When CaNbWO$_{6}$ in Pc, no. 7 is calculated with r²SCAN+U, the largest spin moment within a sphere is 0.39 μB, the mean spin splitting in the top 1 eV of filled states is 0.071 eV, the mean spin splitting in the bottom 1 eV of empty states is 0.044 eV and the best other order less best altermagnet is -3.3 meV per magnetic atom.